Task: estimate the rev-vdW-DF2 result for Ni(EtCp) adsorbed on Al-terminated NiAl(100).
Answer: net Bader charge on the adsorbate -1.44 e, work function change on adsorption (one adsorbate per 1.0 nm²) -0.66 eV and highest harmonic wavenumber of the adsorbate 3140 cm-1

Q: What does optB88-vdW//rev-vdW-DF2 give for the reaction O2* → 2 O* on Ru(10-15) precovered with 0.6 cymene per nm² (1.69 nm² cell, cymene: p-cymene) (remark: not checked against measurements; an adsorbed state may be short-lived; it may split as it lands; the search may have missed a lower arrangement of the layer)?
A: The reaction energy (each species adsorbed separately) is -3.50 eV.

Task: estimate the r2SCAN+rVV10 result for anatase TiO2 with 1 Gd for Ti and 1 Ta for Ti in 16 formula units (lowest arrangement found, stress-free, space group P1) (remark: not checked against measurements).
Answer: largest displacement of O from its ideal site 0.29 Å

Task: estimate the B2GP-PLYP-D3(BJ)//ωB97X-D3(BJ) result for the gas-phase ion-pair formation e⁻ + SiF(NMe2) → SiF⁻ + NMe2⁺ (rearranged) + e⁻ (remark: not checked against measurements).
Answer: thermochemical threshold energy at 0 K 9.14 eV

Q: What does r2SCAN+rVV10 give for CoCp(CO)2 adsorbed on fluorinated bixbyite Y2O3(111), with 3.1 bridging F per nm² (molecular adsorption, coverage 0.52 nm⁻²)?
A: The net Bader charge on the adsorbate is -0.25 e and the vacuum level shift on adsorption is 0.22 eV.

Q: What does r2SCAN give for Nb at the Ti position (NbTi) in tetragonal TiAl3 (titanium trialuminide) [I4/mmm, No. 139] (remark: not checked against measurements)?
A: The solution energy (against bulk Nb and bulk Ti) is -0.18 eV.

Q: What does r2SCAN+rVV10 give for vacancy-compensated Y-doped HfO2 in the antipolar Pbca structure, 6.25% Y on cation sites, 1.56% V_O on O sites (epitaxially strained to the (001) plane of the polar phase at -1% biaxial strain, in its own lowest-energy orientation, single Hf30Y2O63 SQS)?
A: The mean Bader charge of Y is 2.25 e, the mean Bader charge of Hf is 2.72 e and the mean Bader charge of O is -1.37 e.

Q: What does rev-vdW-DF2 give for the reaction Ir(MeCp)(chd)* → Ir(cyclo[CH2CHCHCHCHCH])(MeCp)* + H* on Ir(211) precovered with 7.7 CO per nm² (1.82 nm² cell, chd: 1,3-cyclohexadiene)?
A: The C-H distance in the transition state (breaking bond) is 1.43 Å, the magnitude of the transition state's imaginary frequency (rigid slab) is 561 cm-1, the net Bader charge on the adsorbate in the transition state is 0.21 e and the zero-point correction to the forward barrier is -0.11 eV.

Q: What does HISS + one-dimensional multiphonon theory with HSE06 coupling give for S on O's site next to interstitial H in α-quartz SiO2 [P3221] (net spin 0 μB at charge +1 and 1 μB at charge 0, in a metastable form at charge 0) (remark: a lower electronic state was found; one charge is never the lowest (negative U); one vibration describes it poorly; from an extrapolated curve; such values missed their lab check badly, and real capture can be far faster)?
A: The direct multiphonon capture cross-section at 300 K (electron capture at charge +1) is 8e-14 cm².

Q: What does DD-PBE0 on HSE06 geometries give for a Ge–S defect pair (GeC–SC) in cubic C (carbon) [Fd-3m, No. 227] (charge -1, spin 1/2, about Cs symmetry, nucleus: S with 3 C at 1.71 to 1.97 Å and 1 Ge at 1.98 Å, part of the defect, 1.97 Å from the atom with the most spin)?
A: The quadrupole coupling eQVzz/h of ³³S is -18.0 MHz and the net spin on the atom (in its Voronoi cell) is 0.260 electrons.

Q: What does r2SCAN with semicore states give for an O atom (bonded to 3 Ga at 1.88 to 1.91 Å) in a-In-Ga-O (cation ratio In:Ga = 1:2) (defect-free, melt-quenched sample 4) (remark: such values missed their lab check; a learned potential made the glass)?
A: The quadrupole coupling C_Q of ¹⁷O is 6.20 MHz.

Task: estimate the r2SCAN result for a Mn–Si defect pair (MnGa–SiGa) in wurtzite gallium(III) nitride [P6_3mc, No. 186] (charge +1, Cs symmetry, local vibrational mode: the 3rd highest of 8) (remark: may lie within the host's longitudinal optical band).
Answer: harmonic wavenumber 774 cm-1 and harmonic wavenumber (³⁰Si in place of ²⁸Si at the defect's Si) 770 cm-1

Task: estimate the r2SCAN+rVV10 result for a Hf atom (bonded to 4 N, and to N of the surface) of intact adsorbed Hf(NMe2)4 on beta-Si3N4 (10-10) (clean surface) (coverage 0.76 × 10¹⁴ cm⁻²) (remark: at best metastable, as a reacted form is lower; a bond of the surface opens).
Answer: shortest bond length Hf-N 1.96 Å, longest bond length Hf-N 2.25 Å, bond length Hf-N (to the surface) 2.57 Å and height above the adsorbate-free surface's top heavy atom 2.8 Å

Q: What does ωB97M-V//r2SCAN+rVV10 give for the ligand transfer F* + HBr → Br* + HF, which hands Br to a top Hf atom (originally bonded to 5 F and 3 O) on F-terminated m-HfO2(-111) (18.3 F nm⁻²) (1.31 nm² supercell) (remark: r2SCAN+rVV10 missed its lab check on barriers; a higher saddle may lie on the way; a lower path may exist; a surface atom is also pulled from its site; the saddle covers only part of the step; the starting site has a lower form; the surface is metastable, as it has a lower form)?
A: The activation barrier (from the adsorbed state) is 1.17 eV and the transition-state energy (relative to the separated reactants) is 0.78 eV.

Task: estimate the r2SCAN+rVV10 result for a single In adatom at a close-packed step of W(110) (remark: this method missed its lab check on barriers; the slab's magnetism may be an artefact).
Answer: hopping barrier on the upper terrace 0.284 eV, hopping barrier along the step's foot 0.288 eV, barrier for descending the step by a hop, from its upper edge 0.508 eV and Ehrlich-Schwoebel barrier by a hop (descent saddle less terrace saddle) 0.285 eV

Task: estimate the r2SCAN result for Ba-doped polar orthorhombic Hf0.5Zr0.5O2 (Pca2₁) with Ba on 3.12% of cation sites and charge-compensating vacancies on 1.56% of O sites ((111)-oriented film at 0% epitaxial strain, biaxial, one Zr16Hf15BaO63 special quasirandom structure, uniform switching in which polar layers become spacers and vice versa) (remark: the same calculation in r2SCAN+rVV10 missed its lab check; real films switch at far lower fields).
Answer: intrinsic coercive field from the path's steepest slope (forward) 11.8 MV/cm and intrinsic coercive field from the path's steepest slope (backward) 10.1 MV/cm

Task: estimate the r2SCAN+rVV10 result for the etch step (*Si)2SiCl2 + Cl(g) → (*Si)SiCl3 + *Si• (Cl• breaking the Si-Si back bond; once the site has reacted with 1 Cl2) on mono-Cl-terminated Si(111), one Cl per top-layer Si (1.15 nm² supercell) (remark: this method missed its lab check on barriers; an adsorbed atom starts beneath the surface; includes the strain of a crowded layer; semilocal DFT tends to lower or remove radicals' barriers; without the halogen atom's spin-orbit coupling).
Answer: transition-state energy (relative to the separated reactants) -0.11 eV

Q: What does r2SCAN+rVV10 give for the reaction Et* + H* → C2H6 (ligand's removal by adsorbed hydrogen; following C2H6 → Et* + H*) on clean Al(111) (1.10 nm² supercell) (remark: not checked against measurements)?
A: The activation barrier is 0.88 eV and the reverse barrier (from the adsorbed products) is 1.76 eV.

Q: What does HSE06 give for a Hf–Zr defect pair (HfAl–ZrAl) in corundum (aluminum oxide) (charge +1, spin 1/2, about C3 symmetry, nucleus: Al with 6 O at 1.81 to 2.01 Å, 3.65 Å from the atom with the most spin, mean of 3 alike) (remark: the isotropic part lacks core polarization)?
A: The principal ²⁷Al hyperfine value (smallest in size) is 2.73 MHz, the principal ²⁷Al hyperfine value (middle in size) is 2.88 MHz and the principal ²⁷Al hyperfine value (largest in size) is 3.94 MHz.

Task: estimate the DD-PBE0 on HSE06 geometries result for W on Ti's site in rutile TiO2 [P42/mnm] (charge 0, spin 1, about Cs symmetry, nucleus: Ti with 6 O at 1.99 to 2.06 Å, with the most spin).
Answer: net spin on the atom (in its Voronoi cell) 0.625 electrons

Task: estimate the HSE06 result for an O vacancy near the SiO2 interface on the polar faces of 4H-SiC (model 3) (4.4 Å from the C-face 4H-SiC (000-1) interface (interface 2) into the amorphous SiO2, bonded to 2 Si) (remark: one site in one model; shallow levels aren't counted).
Answer: stable charge across the gap of 4H-SiC 0.00 e

Q: What does r2SCAN+rVV10 give for the band of the in-plane vibration of H bonded to three Mo (the lower in wavenumber of 2 such; 2 modes per cell) at the reacting site after the step H2 → H* + H* (H2 dissociates at a bond to H) on Mo(110) with a (2×1) half-layer of O in threefold hollows (1.1 nm² surface cell) (remark: such values missed their lab check in r2SCAN+rVV10; the product may have lower forms)?
A: The harmonic wavenumber of the band's lowest mode is 685 cm-1 and the harmonic wavenumber of the band's highest mode is 700 cm-1.

Task: estimate the harmonic transition-state theory on r2SCAN+rVV10//rev-vdW-DF2 result for the reaction Mo((CH3)3CN)2(N(CH3)2)* → Mo((CH3)3CN)(N(CH3)2)* + (CH3)3CN* on Si-terminated Mo5Si3(110) (remark: the same calculation in rev-vdW-DF2 missed its lab check on barriers).
Answer: log10 of the forward rate constant in s⁻¹ (200 °C) 12.7, log10 of the forward rate constant in s⁻¹ (300 °C) 12.7 and log10 of the forward rate constant in s⁻¹ (400 °C) 12.8

Task: estimate the LDA on r2SCAN+rVV10 geometries result for an MFM capacitor at V = 0 (film: Pca21 Hf0.5Zr0.5O2 (001), both electrodes: TaN (111) with Ta termination) (8 cation planes thick, ordered alloy, rock-salt TaN strained to fit the film, abrupt single-domain model, polarization counted from cubic fluorite, with 1/2 O removed and 1/2 N added for each outermost cation at its top interface, polarized away from the top interface) (remark: the same calculation in HSE06 missed its lab check; an electrode reconstructed).
Answer: electron barrier (interface that the polarization points away from) 1.12 eV, electron barrier (interface that the polarization points toward) 1.55 eV, hole barrier (interface that the polarization points away from) 2.88 eV and hole barrier (interface that the polarization points toward) 2.45 eV